Calculated properties

Compound & Space group & System & Method & Remark & Result \\
\hline
BaSb$_2$O$_6$ & P$\bar{3}$1m & antimony-site tungsten (W$_{Sb}$) & hybrid DFT (HSE06) & - & (+1/0) charge transition level above the VBM 3.47 eV; (+1/0) charge transition level below the CBM 1.36 eV \\
NdCuSi(10$\bar{1}$0) surface & P6$_3$/mmc & top layer a half layer of Nd, then CuSi & DFT (r2SCAN) & - & mean of the two principal surface stresses (tension positive) -0.1 N/m \\
3R-NbSe$_2$ & - & isolated W impurity & r²SCAN+rVV10 & it replaces Nb & heat of solution ΔH$_{sol}$ at the solubility limit 0.15 eV; volume change of the host lattice -4.7 Å³ per solute atom; magnetic moment m of the solute -0.1 μ_B \\
AgGaSiSe$_4$ & I$\bar{4}$ & silver vacancy (V$_{Ag}$), in the growth that favours it most & r²SCAN+rVV10 with HSE06 band edges & - & E$_{form}$ at the VBM (q = +1) 1.06 eV; E$_{form}$ at the VBM (q = 0) 0.95 eV; E$_{form}$ at the VBM (q = -1) 1.09 eV \\
Ti$_2$CF$_2$ & P$\bar{3}$m1 & - & r²SCAN+rVV10 & - & exfoliation energy 21.8 meV/Å^2; exfoliation energy 35 meV atom⁻¹; monolayer DOS at E$_F$ 0.39 per eV per atom; work function W of the 2D sheet 4.65 eV; layer thickness d (between outermost atomic centres) 4.74 angstrom \\
perovskite SrHfS$_3$ & Pnma & sulfur-site nitrogen (N$_{S}$), site 4c at 0.48 0.25 0.59, in the growth that favours it most & r²SCAN with HSE06 band edges & - & defect formation energy with E$_F$ halfway between the VBM and CBM 1.60 eV \\
Ga$_4$GeSb$_2$Te & I$\bar{4}$2m & antimony antisite on the germanium site (Sb$_{Ge}$) & hybrid DFT (HSE06) & - & (+1/0) charge transition level above the VBM 0.91 eV; (+1/0) charge transition level below the CBM 0.00 eV \\
Sr4Se3S & R-3m & F on Se's site, site 6c at 0 0 0.25, in the growth that favours it most & r²SCAN+rVV10 with HSE06 band edges & further charges may be stable & defect formation energy with E$_F$ halfway between the VBM and CBM -0.11 eV \\
Ti3Sn7O20 & Cmmm & Ti vacancy, site 2a at 0 0 0 & r²SCAN with HSE06 band edges & further charges may be stable & (−3/−4) charge transition level above the VBM 1.91 eV; (−3/−4) charge transition level below the CBM 1.80 eV \\
BaZrO3 & I4/mcm & Ba vacancy & r²SCAN with HSE06 band edges & - & unpaired-spin count for q = +2 0.00; unpaired-spin count for q = +1 1; unpaired-spin count for q = 0 0.00; unpaired-spin count for q = -1 1; unpaired-spin count for q = -2 0.00 \\
ZnP$_2$S$_6$ & C2/c & zinc-site dysprosium (Dy$_{Zn}$), in the growth that favours it most & r²SCAN with HSE06 band edges & - & E$_{form}$ at the VBM (q = +1) 0.26 eV; E$_{form}$ at the VBM (q = 0) 1.85 eV; E$_{form}$ at the VBM (q = -1) 3.63 eV \\
Mn2CoGe & Imm2 & dilute Sb solute & DFT (r2SCAN) & it replaces Ge & heat of solution ΔH$_{sol}$ at the solubility limit 0.95 eV; volume change of the host lattice 8.7 Å³ per solute atom \\